First-principles data

formula & space group & case & functional & remark & result & measured \\
\hline
monoclinic N$_6$TaZr$_5$ & Pm, no. 6 & S$_{N}$ center (next to 1 Ta and 5 Zr), substitution level 1/12 & HSE06 hybrid DFT & - & substitution energy 2.50 eV & - \\
triclinic Cd$_3$Hg$_2$Te$_6$Zn & P1, no. 1 & P$_{Te}$ center (site 6 of 6), substitution level 1/18 & WC & doubtful: it includes the strain energy of another functional's geometry & substitution energy 1.15 eV & - \\
Mn4Ir7Ge6 & Im-3m & Cu substituting for Ir (6-fold site), 1 in 14 & HSE06 hybrid DFT & not the ground state & density of states within about 0.4 eV of the Fermi level 0.219 states/eV per atom; spin polarisation near the Fermi level 35.92 %; net spin moment of the cell 39.77 μB; largest spin moment on one atom 4.483 μB & - \\
cubic C$_3$Sc$_4$ & I$\bar{4}$3d, no. 220 & F$_{C}$ center, substitution level 1/12 & r2SCAN meta-GGA & - & lattice constant a 7.209 Å; mean distance from the doped site to its 4 nearest neighbours 2.340 Å; change in volume per atom 0.176 % & - \\
rhombohedral Sc$_2$SiTe & R$\bar{3}$m, no. 166 & As$_{Si}$ center, substitution level 1/7 & HSE06 hybrid DFT & - & density of states within about 0.4 eV of the Fermi level 0.148 states/eV per atom & - \\
Co$_2$NiW & - & film, in (100) orientation,, thickness ≈ 9 Å, indexed as {110} in the underlying tetragonal cell, Fe substituted for the outermost Co & r2SCAN meta-GGA & - & net magnetic moment 0.69 μB per atom & - \\
monoclinic CoNaNi$_2$O$_6$ & C2/m, no. 12 & (010) surface, 12.5 Å thick & HSE06 hybrid DFT & - & ionization potential 6.96 eV & - \\
monoclinic MoNbP3Ta & Cm & - & r2SCAN meta-GGA & - & density of states within about 0.2 eV of the Fermi level 0.380 states/eV per atom & - \\
rhombohedral HfN$_7$NbZr$_5$ & R3m, no. 160 & neutral V$_{Zr}$ center (site 2 of 5), 42-atom supercell, elemental reference states & HSE06 hybrid DFT & doubtful: it includes the strain energy of another functional's geometry & formation energy 2.61 eV & - \\
orthorhombic LuFeO3 & Pnma & (100) surface, 11.0 Å film & HSE06 hybrid DFT & - & calculated band gap 2.37 eV & bulk LuFeO3 (orthorhombic perovskite, Pnma): optical gap = 2.06 eV (powder, UV-visible absorbance) \\
tetragonal NaRbS & P4/nmm, no. 129 & (100) surface, 9.3 Å thick & r2SCAN meta-GGA & - & ionization potential 3.59 eV & - \\
La2Cu3Si & P63/mmc & - & PET-MAD-S 1.6 (machine-learned potential) & - & bulk modulus 76 GPa & - \\
Al6N3P2As & Pm & - & LC-ωPBE & - & calculated widest gap near the Fermi level 4.924 eV; calculated gap between filled and empty levels 4.924 eV & - \\
rhombohedral Hg$_2$S$_3$Se$_2$Zn$_3$ & R3m, no. 160 & neutral Zn$_{i}$ center, 40-atom host supercell & PBEsol+U & - & calculated gap between filled and empty levels 0.000 eV & - \\
monoclinic Cu$_2$Pd$_2$Sn & C2/m, no. 12 & - & r2SCAN meta-GGA & - & lattice constant a 8.243 Å; lattice constant b 4.009 Å; lattice constant c 5.867 Å; density 10.29 g/cm³; mean distance to the nearest neighbour 2.624 Å; mean distance from Sn to its 12 nearest neighbours 2.773 Å & - \\
PtAg7 & Fm-3m & neutral N interstitial, 32-atom cell, Pt-rich & r2SCAN+SOC & doubtful: it includes the strain energy of another functional's geometry & formation energy 2.95 eV & - \\
monoclinic Bi$_3$ScSe$_6$ & P2$_1$/m, no. 11 & (010) surface, 8.0 Å thick & HISS+SOC & - & calculated smallest direct gap 1.329 eV & - \\
CaFeSn3 & I4mm & (100) surface, 4.7 Å film & r2SCAN meta-GGA & - & density of states within about 0.2 eV of the Fermi level 0.625 states/eV per atom; spin polarisation near the Fermi level 3.35 %; largest spin moment on one atom 2.712 μB & - \\
orthorhombic antiperovskite OSiSr$_3$ & - & (001) surface, 14.1 Å thick & r2SCAN+D4 & - & ionization potential 1.78 eV & - \\
ZrSi2O6 & C2/c & - & HSE06 hybrid DFT & - & calculated widest gap near the Fermi level 6.863 eV; calculated gap between filled and empty levels 6.863 eV & - \\
hexagonal La$_5$OSn$_3$ & P6$_3$/mcm, no. 193 & P$_{O}$ center, substitution level 1/4 & HSE06 hybrid DFT & doubtful: it includes the strain energy of another functional's geometry & substitution energy 2.08 eV & - \\
ZrO2 & C2/m & (110) surface, 9.0 Å film & HISS+SOC & - & calculated band gap 6.62 eV & bulk ZrO2 (phase not stated): band gap = 5.6 eV (nominal reported gap) \\
triclinic AlInSe$_2$ & P$\bar{1}$, no. 2 & (110) surface, 14.1 Å thick & DFT-LDA & - & electron affinity 4.26 eV & - \\
tetragonal In$_5$RhYb & P4/mmm, no. 123 & Ca$_{Yb}$ center, substitution level 1/4 & r2SCAN meta-GGA & - & lattice constant a 4.629 Å; lattice constant c 7.467 Å; mean distance from the doped site to its 12 nearest neighbours 3.250 Å; change in volume per atom 0.559 % & - \\
IrAg2Zn5 & C2/m & - & N12 & - & density of states within about 0.4 eV of the Fermi level 0.298 states/eV per atom & - \\
hexagonal B$_6$NbSc$_2$ & P6/mmm, no. 191 & C$_{B}$ center, dopant: C, 5.56% & r2SCAN meta-GGA & - & density of states within about 0.4 eV of the Fermi level 0.141 states/eV per atom & - \\
orthorhombic O$_9$RuSr$_3$Ti$_2$ & Cmmm, no. 65 & Nb$_{Ti}$ center, substitution level 1/4 & HSE06 hybrid DFT & doubtful: it includes the strain energy of another functional's geometry & substitution energy 0.33 eV & - \\
rhombohedral C$_4$Hf$_4$NZr & R3m, no. 160 & Ti$_{Zr}$ center, substitution level 1/4 & DFT (PBEsol) & - & substitution energy 0.49 eV & - \\
Hf2CuSi4 & Cmcm & (001) surface, 5.5 Å film & HSE06 hybrid DFT & doubtful & density of states within about 0.2 eV of the Fermi level 0.440 states/eV per atom & - \\
cubic HfMgNi$_4$ & F$\bar{4}$3m, no. 216 & neutral V$_{Mg}$ center, 24-atom supercell, elemental reference states & SevenNet-l3i5 (machine-learned potential) & - & formation energy 1.56 eV & - \\
rhombohedral Ba$_3$Bi$_3$LiO$_{12}$Sr & R$\bar{3}$m, no. 166 & - & DFT (PBEsol) & - & calculated band gap 0.48 eV & - \\
rhombohedral Ag$_2$Cl$_6$Rh & R$\bar{3}$, no. 148 & - & OFR2 & - & density of states within about 0.4 eV of the Fermi level 0.907 states/eV per atom & - \\